[r2SCAN+rVV10] Cl1 Cr1 Sm8 Te13 (Cmc2_1): occupied Te 5p band centre relative to E_F = -2.62 eV, electron occupation of the 3p subshell per chlorine atom = 5.4, occupied Cl 3p band centre relative to E_F = -5.36 eV
[r2SCAN+U] Cr2 Ga4 O9 (P-3c1): band gap pressure coefficient = 13.5 meV/GPa, calculated band gap volume deformation potential = -3.17 eV, calculated logarithmic volume derivative of the minimum direct bandgap = -3.12 eV, normalized volume derivative of the magnetic moment, (V/M)(dM/dV) = 0.19, bulk modulus −V(∂P/∂V) = 235 GPa
[r2SCAN+rVV10] Ge1 In1 Se3 Tl1 (P2_1/m): minimum germanium–selenium bond distance d_min = 2.47 Å, minimum indium–selenium bond distance d_min = 2.72 Å, minimum thallium–selenium bond distance d_min = 3.23 Å
[DFT (r2SCAN)] Ba2AgAu6Si (R-3m): absorption cross section per particle volume (C_abs/V) for a small sphere immersed in water, 400 to 700 nm = 26 μm²/μm³, absorption cross section per particle volume (C_abs/V) for a small sphere immersed in water, 700 to 1350 nm = 6.4 μm²/μm³
[r2SCAN+U] Ca1 Fe4 La3 O12 (Pm): C11 = 295 GPa, C12 = 142 GPa, C13 = 118 GPa, C22 = 261 GPa, C23 = 118 GPa, C33 = 255 GPa
[DFT (r2SCAN)] Cs1 F6 La1 Tl2 (R3): electron occupation of the 5d subshell per lanthanum atom = 1.0, occupied La 5d band center relative to the valence band maximum = -2.76 eV, electron occupation of the 4f subshell per lanthanum atom = 0.2, occupied La 4f band center relative to the valence band maximum = -1.99 eV, electron occupation of the 2p subshell per fluorine atom = 5.6, occupied F 2p band center relative to the valence band maximum = -2.10 eV
[DFT (r2SCAN)] Al5 Si1 Sr5 (P-6m2): lightness (L*) = 78, a* value = 0.00, CIELAB b* = 2, metric chroma C*_ab = 2
[hybrid DFT (HSE06)] Ni2 Te3 V1 (P2_1/m): calculated bandgap = 0.0 eV